HSE06 run on a-In-Zn-O (In:Zn = 1:3) containing an F_i defect, fluoride site at q = -1, F–Zn bond lengths 2.03 and 2.07 Å, Fermi level at the CBM, referenced to ½F₂ (remark: a learned potential made the glass; not checked against measurements; one site in one model) finished: formation energy of the defect in the -1 charge state = -2.70 eV
ωB97M-V//ωB97X-D3(BJ) run on gas-phase dissociation AlMeCl2⁺ → AlCl2 + CH3⁺ (remark: not checked against measurements) finished: 0 K dissociation energy = 3.16 eV
transition-state theory with Eckart tunneling on PW6B95-D3(BJ)//ωB97X-D3(BJ) run on the gas-phase abstraction Ga(C2H5)3 + OH → Ga(C2H4)(C2H5)2 + H2O (remark: in ωB97M-V at 300 °C it's limited by collisions, so only an upper bound; overstated, as the saddle lies below the reactants) finished: log10 k_HPL at 100 °C (k in cm³/molecule/s) = -9.2, log10 k_HPL at 200 °C (k in cm³/molecule/s) = -9.2, log10 k_HPL at 300 °C (k in cm³/molecule/s) = -9.2, log10 k_HPL at 400 °C (k in cm³/molecule/s) = -9.1
r²SCAN ΔSCF on r²SCAN+rVV10 geometries run on Ru(0001)-p(2×2)-O (θ = 1/4, hcp sites), C atom (in C4H10Ga; bonded to 3 H and C; one of 2 alike) of reacted GaEt3 (split into C4H10Ga (on Ru) and C2H5 (on Ru)), adsorbate coverage of 0.99 per nm² (remark: not checked against measurements; other products may be lower) finished: C 1s XPS chemical shift from C bound to 3 H and one C in gas-phase Ga(C2H5)3, with the work function of the surface before adsorption added = -1.01 eV, initial-state part of the C 1s shift (relative to C bonded to 3 H and C in gaseous GaEt3, after adding the adsorbate-free surface's work function) = 1.63 eV, final-state (screening) part of the C 1s shift (relative to C bonded to 3 H and C in gaseous GaEt3, after adding the adsorbate-free surface's work function) = -2.64 eV
RPBE//rev-vdW-DF2 run on reaction AlH3(N(CH3)3)* → AlH2(N(CH3)3)* + H* on Al/Sc-terminated Al3Sc(111) precovered with 6.9 Cl per nm², cell cross-section 1.16 nm^2 finished: E_TS relative to the gas-phase reactant = 0.36 eV
HSE06 on r²SCAN geometries run on InGaZnO₄ (amorphous, low density, 5.53 g/cm³), In atom (with a share of the trapped electrons; neighbours O at 2.18, 2.18, 2.22, 2.28 and 2.46 Å; nearest metal Zn at 2.89 Å; 3.85 Å from the defect) at interstitial H (charge -1; as a hydroxyl; nearest metals Ga at 2.3 Å, Zn at 2.4 Å, Zn at 2.7 Å, Ga at 2.8 Å and In at 2.9 Å) (remark: such values missed their lab check, which had only other elements; a learned potential made the glass; metals trap two of the electrons, and in HSE06 such forms are almost never as stable as charge +1) finished: QCC C_Q for In-115 = 216 MHz, electric field gradient asymmetry parameter = 0.18
r²SCAN with HSE06 band edges + a polaron self-interaction correction run on alpha-quartz SiO2 (P3221), Zr on Si's site (remark: less sure for a partly filled d or f shell; the host's gap may be too narrow) finished: transition level ε(0/+1) measured from the VBM = 0.99 eV, transition level ε(0/+1) measured down from the CBM = 6.80 eV
r²SCAN+rVV10 run on amorphous TiO2 with 4.1 OH per nm², reaction O-H* + Ru(tmm)(CO)3 → O-Ru(CO)3(tmm·H)* (Ru(tmm)(CO)3 = tricarbonyl(trimethylenemethane)ruthenium) at a full inhibitor layer of (dimethylamino)trimethylsilane (bound by SiMe3(NMe2) + H* → SiC3H9* + C2H7N; 3.4 per nm²), less one molecule per cell,, 1.46 nm² cell (remark: one patch of a glass that a learned potential made) finished: transition-state H–C distance (reacting atoms) = 1.53 Å, transition-state Ru–O distance (reacting atoms) = 2.21 Å, transition-state O–H distance (reacting atoms) = 1.11 Å, transition-state Ru–C distance (reacting atoms) = 3.36 Å